At the DFT (PBE) level, a neutral C vacancy (next to 3 Si and 1 W) in WSiC2 [P63mc] (32-atom cell) shows a density of states within about 0.4 eV of the Fermi level of 0.415 states/eV per atom.